DFT results

formula  symmetry  method  remark  energy of mixing from In3GaAs2Sb2 and Al3GaAs2Sb2 in the Pmm2 structure [meV/atom]
AlIn2GaAs2Sb2  Pmm2  HSEsol  doubtful: it includes the strain energy of another functional's geometry  4.040